Computed values

Formula; Space group; Functional; Result
ZnMnIn2Br6; #1; r2SCAN+U+rVV10; "average Bader volume per Zn atom 13.6 Å³; average Bader volume per Mn atom 14.8 Å³; average Bader volume per In atom 36.8 Å³; average Bader volume per Br atom 37.5 Å³"
Nb3FeRu2; #65; r2SCAN meta-GGA; "average Bader volume per Nb atom 13.9 Å³; average Bader volume per Fe atom 13.8 Å³; average Bader volume per Ru atom 18.7 Å³"